Calculated properties

Compound & Case & Functional & Remark & Lower limit of log10 r_uptake(W(110)) − log10 r_uptake(Si3N4) at 350 °C & Upper limit of the log10 uptake-rate ratio W(110)/Si3N4 at 350 °C \\
\hline
bare W(110) versus amorphous Si3N4 with 4.3 NH2 and 4.3 NH per nm² & initial uptake of bis(cyclopentadienyl)dimethylhafnium after the inhibitor 3-hexyne (100 Pa; a layer with a one-molecule gap in each cell wherever it stays), precursor at 10 Pa & transition-state theory on optB88-vdW//r2SCAN+rVV10 (no better than guessing on published processes) & r2SCAN+rVV10 missed its lab check on sticking probabilities; first steps on ideal surfaces, not a film's selectivity; one patch of a glass that a learned potential made; the limits are for a further step that takes 1 s or no time; the slab has a lower form; this approach missed its lab check on selectivity; uptake on W(110) is rough & -19.4 & -18.3 \\